Calculated properties

Calculations on CdHgS2 (space group P-4m2) (-2.25% biaxial strain in the (001) plane) with PBEsol yield a strain perpendicular to the (001) plane of 3.324 %.